PET-OMAD-S (machine-learned potential) predicts that VScSi2 (Pmn21) has a formation energy from the elements of -0.66 eV/atom. PET-MAD-S 1.6 (machine-learned potential) gives Ge3Si2C (Imm2) a formation energy from the elements of 0.32 eV/atom. DFT-PBEsol gives Al5BaO9 (P63/mmc) (remark: doubtful: it includes the strain energy of another functional's geometry) a formation energy from the elements of -3.04 eV/atom. PBE+rVV10L gives W2MoTiGe8 (Pm) (remark: doubtful: it includes the strain energy of another functional's geometry) a formation energy from the elements of -0.13 eV/atom.